MoO(OH)Br₂* + H* → MoOBr₂* + H₂O* step on the (110) facet of tetragonal-phase MoSi₂ with Mo/Si termination by RPBE//rev-vdW-DF2 (remark: this method puts whole depositions too far uphill) -> reaction energy at infinite separation of the adsorbed species 0.36 eV
loss of one N atom from adsorbed N₂O to the Mo(110) surface, leaving NO* and N*, at a CO precoverage of 10.7 per nm², cell cross-section 1.12 nm^2 by RPBE//rev-vdW-DF2 (remark: not checked against measurements; an adsorbed state may be short-lived) -> reaction energy at infinite separation of the adsorbed species -1.32 eV
CH₂CNH(a) → CHCNH(a) + H(a) on the Pt(111) facet by optB88-vdW//rev-vdW-DF2 (remark: not checked against measurements) -> reaction energy at infinite separation of the adsorbed species 0.07 eV
elementary step CH₃CH(CH₃)CH₃* → CH₃CH(CH₂)CH₃* + H* at the Al/Ru-terminated (110) surface of RuAl by RPBE//rev-vdW-DF2 (remark: not checked against measurements) -> reaction energy at infinite separation of the adsorbed species 0.25 eV
N(CH₃)₂(ads) → CH₃NCH₂(ads) + H(ads) on RhSi(011) (MnP structure, b < a < c), Si termination, Si precoverage 12.6 nm⁻², cell cross-section 1.58 nm^2 by optB88-vdW//rev-vdW-DF2 (remark: not checked against measurements; the surface itself rearranges; the search may have missed a lower arrangement of the layer) -> reaction energy at infinite separation of the adsorbed species -0.29 eV
dissociation of Ta(CH₃)(NH)Cl* into Ta(CH₃)(NH)* and Cl* on N-terminated ε-TaN(10-11) by r2SCAN+rVV10//rev-vdW-DF2 (remark: this method puts whole depositions too far uphill) -> reaction energy at infinite separation of the adsorbed species 0.28 eV
SiClOCH(CH₃)₂* dissociation into CH₃CH(CH₃)O* and SiCl* on the Si/Ti-terminated Ti₅Si₃(0001) surface by RPBE//rev-vdW-DF2 (remark: not checked against measurements; the program warned about an electronic state) -> reaction energy at infinite separation of the adsorbed species -0.32 eV
reaction Ir(EtCp)(chd)* + O* → Ir(chd)* + cyclo[C(CH2CH3)(O)CHCHCHCH]* on Ir(211), chd: 1,3-cyclohexadiene by RPBE//rev-vdW-DF2 (remark: this method puts whole depositions too far uphill; an adsorbate's ring lies on the surface, and has nearly left its metal) -> reaction energy at infinite separation of the adsorbed species -0.72 eV
Al₂SiO₅ (amorphous), reaction Al-O + NH3 → Al-NH2 + H-O of one molecule with one Al-O bond, mean of representative bonds, n = 2 by rev-vdW-DF2 on r2SCAN+rVV10 geometries (remark: the same calculation in r2SCAN+rVV10 missed its lab check on reaction energies; a learned potential made the glass; the search is unsure in glasses with a metal; at some sites the attacked bond doesn't fully break) -> reaction energy ΔE referenced to the isolated molecule and the bare glass, negative if favorable 1.93 eV
the reaction Ti(NH3)Cp2* → Ti(NH2)Cp2* + H* on N/Ti-terminated TiN(100) by optB88-vdW//rev-vdW-DF2 (remark: this method puts whole depositions too far uphill) -> reaction energy at infinite separation of the adsorbed species -0.80 eV
amorphous SiO₂ with a surface OH concentration of 4.1 per nm², reaction O-H* + O-POCl2* → (O)2POCl* + HCl (later ligand exchange; following O-H* + POCl3 → O-POCl2* + HCl; the grafted P is bonded to one O of the surface), periodic surface cell, 1.45 nm² by rev-vdW-DF2//r2SCAN+rVV10 (remark: not checked against measurements; one patch of a glass that a learned potential made) -> reaction energy including product desorption 0.31 eV, energy of reaction to the separated products, best of the sites examined 0.22 eV, surface reaction energy excluding product desorption 0.08 eV, desorption energy of the gaseous product 0.23 eV
H/Ge(001)-(2×1), H-covered everywhere but the reaction site, reaction B2H6(g) → BH3* + BH3(g) (dissociative adsorption; one BH3 stays on the B atom) at the two atoms of one dimer (bare Ge and bare B), periodic surface cell, 2.56 nm² by rev-vdW-DF2//r2SCAN+rVV10 (remark: not checked against measurements) -> reaction energy after desorption of the gaseous product, relative to the separated reactants 0.10 eV
the reaction Al(CH3)2BrCl* → Al(CH3)2Cl* + Br* on Al-terminated D023-ZrAl3(110) by r2SCAN+rVV10//rev-vdW-DF2 (remark: this method puts whole depositions too far uphill) -> reaction energy at infinite separation of the adsorbed species -0.57 eV
surface reaction CH₃CCHCCH(ads) → CH₂CCHCCH(ads) + H(ads) on ScSi(010) with mixed Sc/Si termination (c < a < b) by r2SCAN+rVV10//rev-vdW-DF2 (remark: not checked against measurements) -> reaction energy at infinite separation of the adsorbed species 0.13 eV
step Rh(C8H12)* + O* → Rh(cyclo-CH₂CH₂CHCHCH₂CHCHCH)* + OH* on Rh(100), cod: 1,5-cyclooctadiene by RPBE//rev-vdW-DF2 (remark: this method puts whole depositions too far uphill) -> reaction energy at infinite separation of the adsorbed species 0.50 eV
amorphous HfO2 with 6.7 OH per nm², reaction O-H* + HfCp(NMe2)3 → O-Hf(C5H5)(NMe2)2* + HNMe2 (first ligand exchange), 1.19 nm² cell by RPBE//r2SCAN+rVV10 (remark: not checked against measurements; one patch of a glass that a learned potential made) -> ΔE from infinitely separated reactants to infinitely separated products -0.60 eV, energy change on going from infinitely separated reactants to surface-bound products, before any desorb 0.38 eV, desorption energy of the gas-phase product -0.98 eV
cyclo[C(CH₃)(SiH)CHCHCHCH](ads) → cyclo[C(CH₃)(Si)CHCHCHCH](ads) + H(ads) on Si-terminated HfSi(210) (axis convention b < c < a) by optB88-vdW//rev-vdW-DF2 (remark: not checked against measurements) -> reaction energy at infinite separation of the adsorbed species 0.34 eV
fragmentation of adsorbed Ni(C₂H₅)Cl into NiCl and C₂H₅ adspecies on Al-terminated NiAl(100) by optB88-vdW//rev-vdW-DF2 (remark: this method puts whole depositions too far uphill) -> reaction energy at infinite separation of the adsorbed species -0.21 eV
Si(110) with a monolayer of H (one on each outermost Si atom), etch step (*Si)(*SiH)SiBr2 + Br2(g) → (*Si)SiBr3 + *SiHBr (Br2 breaking the Si-Si chain bond; once the site has reacted with 1 HBr), supercell cross-section 1.25 nm² by HSE06-D3(BJ)//r2SCAN+rVV10 (remark: not checked against measurements; a ligand bridges two atoms, which the equation doesn't show) -> product energy minus the sum of the isolated reactant energies -0.24 eV
chlorine-passivated Ge(100)-2×1 surface with one chlorine atom on each dimer atom, etch step (*Ge)GeCl3 + HF(g) → *GeH + GeCl3F(g) (HF breaking the last Ge-Ge back bond; once the site has reacted with 2 Cl2), supercell cross-section 1.28 nm² by r2SCAN+rVV10 (remark: not checked against measurements; includes the strain of a crowded layer; may include the relief of strain in an etched pit) -> relative energy of the separated products (separated reactants = 0) -1.34 eV
the reaction CH3C* → CH2C* + H* on Hf/N-terminated HfN(100) by RPBE//rev-vdW-DF2 (remark: not checked against measurements) -> reaction energy at infinite separation of the adsorbed species -0.23 eV
reaction Ir(CH₂CHCH₂)* → Ir(CH₂CHCH)* + H* on Si-terminated IrSi(011) (axes b < a < c) precovered with 2.5 Cl per nm², cell cross-section 1.57 nm^2 by optB88-vdW//rev-vdW-DF2 (remark: this method puts whole depositions too far uphill) -> reaction energy at infinite separation of the adsorbed species 0.74 eV
hydroxylated bixbyite Y2O3(111), with 3.1 bridging OH per nm², etch step *Y + *OH + HF(g) + NH3(g) → *Y-F + H2O(g) + NH3(g) (HF turning OH into H2O, with NH3 as the proton's relay), 1.94 nm^2 surface supercell by RPBE//r2SCAN+rVV10 (remark: not checked against measurements) -> ΔEr from isolated reactants to desorbed products -0.69 eV
reaction Ni(iPr-dad)2* + O* → Ni(iPr-dad)* + CH3CH(CH3)NCH(O)CHNCH(CH3)CH3* on Ni(111), iPr-dad: 1,4-diisopropyl-1,4-diazabutadiene by r2SCAN+rVV10//rev-vdW-DF2 (remark: this method puts whole depositions too far uphill) -> reaction energy at infinite separation of the adsorbed species 0.21 eV